Simulation summary

DFT (PBEsol) predicts that diamond cubic Si [Fd-3m] has a B0 of 92 GPa. When it is measured, the bulk modulus is 97.83 GPa (diamond, single crystal, from stiffness constants).

DFT (PBE) predicts that AlN6Sc5 [P31m] has a B0 of 160 GPa.

DFT (PBEsol) predicts that CaO3Ta [Pm-3m] has a B0 of 203 GPa.

MACE-MPA-0 (machine-learned potential) predicts that Co8GeSi7 [Cm] has a B0 of 177 GPa.